First-principles data

Hf₅BN₃ [Cm, no. 8] / r²SCAN / atomic volume 13.5 Å³ per atom
FeRuAl₂ [Fm-3m, no. 225] / r²SCAN / ΔH_f -0.47 eV atom⁻¹
NiHfW₃O₁₂ [Pna2₁, no. 33] / HSE06 / ΔH_f -2.33 eV atom⁻¹
Y₃AlO₆ [Pnma, no. 62] / HSE06 / atomic volume 14.2 Å³ per atom
MgCoGa₂ [Pnma, no. 62] / r²SCAN / volumetric mass density 6.14 g/cc / formation energy with respect to competing phases -12 meV per atom / cohesion energy 3.25 eV atom⁻¹ / density of states at the Fermi level 0.16 per eV per atom
Mg4FeRh6P6 [Im-3m] / r²SCAN / bulk modulus 159 GPa
Fe₂Cr₄O₁₅ [C2, no. 5] / r²SCAN+U+rVV10 / maximum on-site magnetic moment 3.90 Bohr magnetons / magnetization 0.00 T / magnetic energy difference ΔE = E_other − E_FM (lowest-energy other order) -6 meV per magnetic atom
Zn₂SiS₄ [C2, no. 5] / r²SCAN / calculated VBM–CBM gap 2.77 eV
LiSc₂PSe₂ [P-3m1, no. 164], (01-12)-oriented surface, slab: large / the study of adsorption in HSE06 (starting from r²SCAN+rVV10's structures) / ΔE_ads(CO) at the HSE06 level -0.49 eV
Co5Au2Al6 [I4/mmm] / r²SCAN / atomic volume 12.6 Å³ per atom
CaLaGaSiN₄ [I-4, no. 82] / HSE06 / magnetic moment 0.00 Bohr magnetons per atom
Pt₃Sc₂Te₃ [Imm2, no. 44] / r²SCAN / magnetic moment 0.00 Bohr magnetons per atom
Ca7BeMn8Te8O48 [P1] / r²SCAN+U / bulk modulus 104 GPa
AsTe₂ [C2, no. 5] / r²SCAN+rVV10 / G 9 GPa / E 22 GPa
IrSb [P63/mmc], interstitial H / r²SCAN (remark: in a cell of 12 atoms) / binding energy for single-H insertion -0.73 eV / relaxation volume of one H interstitial 6.3 Å^3
Ag₆BiO₈ [Fm-3m, no. 225] / r²SCAN+rVV10 / magnetic moment 0.00 Bohr magnetons per atom